compound, space group, system, measured, method, remark, electron affinity (EA) [eV]
NaLaTiO4, P4/nmm, "(100) surface, ending in NaLaTiO4 over NaLaTiO4, from the bulk band edges", -, HSE06, -, 1.49
EuAl3(BO3)4, C2, "(110) surface, ending in O over O, B and O, from the bulk band edges", -, HSE06, -, 5.99
SiTe2, #72, "(110) slab, Te-terminated, with Te and 2 Si beneath, from the bulk band edges", -, HSE06, -, 4.60
K2PbNi(NO2)6, Fm-3, "(100) surface, ending in 2 O over half a plane of K and N, from the bulk band edges", -, r2SCAN+U, -, 3.80
CoMnV4O12, #1, "(011) slab, terminated by 4 O, with 2 V and 2 O beneath, from the bulk band edges", -, HSE06, -, 5.77
YOF, #14, "(100) slab, F-terminated, with Y beneath, from the bulk band edges", -, r²SCAN, -, 1.62
beta-Ni2P2O7, -, "(110) slab, terminated by 2 O, with Ni beneath, from the bulk band edges", -, r2SCAN+U, -, 3.75
BiInO3, #62, "(010) slab, terminated by half a layer of BiO, with O beneath, from the bulk band edges", -, r²SCAN, -, 2.09
SrCu2O3, #65, "(101) slab, SrCu2O3-terminated, with SrCu2O3 beneath, from the bulk band edges", -, r²SCAN, -, 3.35
2H-CuInO2, #194, "(10-12) slab, O-terminated, with CuO beneath, from the bulk band edges", -, HSE06, -, 3.97
CdGa4Sb4Se, #160, "(01-120) slab, CdGa4Sb4-terminated, with Se beneath, from the bulk band edges", -, HSE06, -, 4.06
Sr3Ti2O5F4, I4/mmm, "(101) surface, ending in half a plane of Sr over O, from the bulk band edges", -, r²SCAN, -, 2.58
Rb2ZnH4, Pnma, "(100) surface, ending in Rb over H, from the bulk band edges", -, r²SCAN, -, -0.15
Sr2InOsO6, #14, "(001) slab, O-terminated, with 2 Sr beneath, from the bulk band edges", -, HSE06, -, 1.23
Sr2Fe3O3Se2, Pbam, "(110) surface, ending in Fe over O, from the bulk band edges", -, HSE06, -, 2.17
Ca2Fe(PO4)2·4H2O, P-1, "(100) surface, ending in O over H, from the bulk band edges", -, HSE06, -, 1.10
Sr2CaTeO6, P21/c, "(001) surface, ending in O over 2 Sr, from the bulk band edges", -, HSE06, -, 0.26
Ba2Nb6O15(TeO3)2, #12, "(111) slab, O-terminated, with O, Te, O, Ba and O beneath, from the bulk band edges", -, HSE06, -, 4.37
CdZn7Se8, F-43m, "(110) surface, ending in Se over Zn4Se2, from the bulk band edges", -, HSE06, -, 4.07
NiCoCr4S8, #216, "(100) slab, Ni-terminated, with Cr2S4 beneath, from the bulk band edges", -, HSE06, -, 4.75
LiMn2O4, C2/m, "(001) surface, ending in half a plane of Mn over Li, from the bulk band edges", -, HSE06, -, 2.56
C22H18CuLu2N2O18, #2, "(01-2) slab, terminated by 2 H, with H (out of HO), half a layer of C, O (out of HO), O and C3H beneath, from the bulk band edges", -, r2SCAN+rVV10, -, 3.69
In2Se3, #9, "(010) slab, InSe2-terminated, with Se beneath, from the bulk band edges", "In2Se3 (α): electron affinity = 3.6 eV (nanostructure, 57 nm thick nanosheet)", r2SCAN+rVV10, -, 4.59
TlP5, #26, "(010) slab, Tl-terminated, with P beneath, from the bulk band edges", -, HSE06, -, 3.26
Ga2Se3, I41md, "(101) surface, ending in half a plane of Ga over Se, from the bulk band edges", -, HSE06, -, 3.59
Ca(N3)2, #70, "(001) slab, terminated by half a layer of N, with Ca beneath, from the bulk band edges", -, r²SCAN, -, 3.73
Dy3GaS6, #36, "(110) slab, S-terminated, with Dy, S and S beneath, from the bulk band edges", -, HSE06, 4f levels left out, 3.39
Sr3MoO6, #14, "(10-1) slab, O-terminated, with O, O and Sr beneath, from the bulk band edges", -, r²SCAN, -, 3.17
olivine-type MgAl2S4, -, "(010) slab, terminated by half a layer of AlS2, with MgAlS2 beneath, from the bulk band edges", -, HSE06, -, 3.63
Al2S3, #167, "(0001) slab, Al-terminated, with 3 S beneath, from the bulk band edges", -, HSE06, -, 4.35
GeAs2Te4, #166, "(10-110) slab, Te-terminated, with As beneath, from the bulk band edges", -, HSE06, -, 4.16
C10H12FeN6O2PdS4, #2, "(110) slab, H-terminated, with C, H, HN, C, half a layer of H, C, H, C, HN and C beneath, from the bulk band edges", -, r2SCAN+rVV10, -, 3.62